DFT results

formula; space group; method; site-resolved spin magnetic moment of Lu [Bohr magnetons]; site-resolved spin magnetic moment of Co [Bohr magnetons]
LuCo3; R-3m; BLYP; 0.16; 1.50